compound  case  method  remark  initial-state O 1s binding-energy shift (relative to its element's mean in the defect-free film) [eV]  initial-state O 1s binding-energy shift (relative to the same atom without the defect) [eV]
amorphous InGaZnO4 with a low mass density of 5.53 g cm⁻³  O atom (bonded to 1 In, 1 Ga and 1 Zn; 3.07 Å from the defect) at interstitial H (charge -1; as H on metal; nearest metals Zn at 1.7 Å, Ga at 1.8 Å, Zn at 2.2 Å, Ga at 2.9 Å and Ga at 3.1 Å)  r2SCAN  not checked against measurements; a learned potential made the glass; usually not the lowest form at this charge; without the cell's charged background, about 0.2 eV higher per unit of positive charge; with the core hole its sign may differ  -0.15  -0.15